Formula	Space group	System	Theory	Result
elemental iron	I4/mmm	$\mathrm{Mn_{Fe}}$, site fraction 1/32	PBE	average DOS within approximately ±0.4 eV of the Fermi level 1.244 states/eV per atom; spin polarization around the Fermi energy -0.52 %; total spin magnetic moment of the cell 0.875 Bohr magnetons; maximum spin magnetic moment on a single atom 2.133 Bohr magnetons
Nb$_3$TaCN$_3$	P4mm	$\mathrm{Ti_{Ta}}$, site fraction 1/4	LDA	ΔE$_{sub}$ -1.56 eV